Computed values

Compound, Symmetry, Theory, Result
cubic SrCaSn, F-43m, PBEsol0, calculated bandgap 1.69 eV
trigonal ordered Cd0.875Hg0.125Se, P3m1, Stillinger-Weber (force field), wavenumber of the lowest-lying optical phonon at the Brillouin zone centre (negative if imaginary) 24.21 1/cm